{"compound": "SiO2(101) surface (α-cristobalite) bearing 4.9 OH/nm² as single silanols", "system": "reaction O-VO(OiPr)2* + H2O → O-VO(OH)(OiPr)* + iPrOH (co-reactant's ligand exchange; following O-H* + VO(OiPr)3 → O-VO(OiPr)2* + iPrOH; the grafted V is bonded to one O of the surface), in-plane supercell area 1.63 nm²", "method": "transition-state theory on rev-vdW-DF2//r2SCAN+rVV10", "remark": "r2SCAN+rVV10 missed its lab check on barriers; the products lie above the transition state; the reference surface relaxed to a lower form", "log10 of the gas-surface reaction rate in s⁻¹ per free site at a reactant gas pressure of 1 Torr and 100 °C": 0.5, "log10 of the gas-surface reaction rate in s⁻¹ per free site at a reactant gas pressure of 1 Torr and 200 °C": 0.5, "log10 of the gas-surface reaction rate in s⁻¹ per free site at a reactant gas pressure of 1 Torr and 300 °C": 0.5, "log10 of the gas-surface reaction rate in s⁻¹ per free site at a reactant gas pressure of 1 Torr and 400 °C": 0.6, "log10 k (s⁻¹) for barrier crossing from the adsorbed state, 100 °C": 3.4, "log10 k (s⁻¹) for barrier crossing from the adsorbed state, 200 °C": 5.1}
{"compound": "Ge(110) terminated with one F per outermost Ge atom", "system": "etch step (*Ge)(*GeF)2GeF + MeOH(g) → (*Ge)(*GeF)2Ge(OCH3) + HF(g) (MeOH replacing F), 1.36 nm² slab cell", "method": "transition-state theory on rev-vdW-DF2//r2SCAN+rVV10", "remark": "r2SCAN+rVV10 missed its lab check on barriers; the products lie above the transition state", "log10 of the rate of passing over the activation barrier in s⁻¹ per available site, gas reactant at 1 Torr, 25 °C": 3.4, "log10 of the rate of passing over the activation barrier in s⁻¹ per available site, gas reactant at 1 Torr, 250 °C": 2.3, "log10 of the rate of passing over the activation barrier in s⁻¹ per available site, gas reactant at 1 Torr, 600 °C": 1.9, "log10 k (k in s⁻¹) at 25 °C, starting from the adsorbed state": 4.8, "log10 k (k in s⁻¹) at 250 °C, starting from the adsorbed state": 7.9, "log10 k (k in s⁻¹) at 600 °C, starting from the adsorbed state": 9.6}
{"compound": "Si(110) surface with all other surface sites capped by H", "system": "reaction SiH3Cl(g) → SiH3* + Cl* (dissociative adsorption) at two top atoms that face each other across a trough (bare Si and bare Si), in-plane supercell area 1.25 nm²", "method": "transition-state theory on RPBE//r2SCAN+rVV10", "remark": "r2SCAN+rVV10 missed its lab check on barriers", "log10 of the gas-surface reaction rate in s⁻¹ per free site at a reactant gas pressure of 1 Torr and 400 °C": -3.3, "log10 of the gas-surface reaction rate in s⁻¹ per free site at a reactant gas pressure of 1 Torr and 600 °C": -1.8, "log10 of the gas-surface reaction rate in s⁻¹ per free site at a reactant gas pressure of 1 Torr and 800 °C": -0.9, "log10 of the gas-surface reaction rate in s⁻¹ per free site at a reactant gas pressure of 1 Torr and 1000 °C": -0.2}